Task: estimate the G0W0@r2SCAN (with r2SCAN's spin-orbit coupling added) result for rhombohedral KLuSe₂ [R3̄m, no. 166].
Answer: calculated least direct gap by G0W0 with spin-orbit coupling 4.47 eV and calculated excess of the least direct gap over the band gap by G0W0 with spin-orbit coupling 1.07 eV

Task: estimate the G0W0@r2SCAN (with r2SCAN's spin-orbit coupling added) result for rhombohedral TlLaTe₂ [R3̄m, no. 166].
Answer: calculated least direct gap by G0W0 with spin-orbit coupling 2.36 eV and calculated excess of the least direct gap over the band gap by G0W0 with spin-orbit coupling 0.75 eV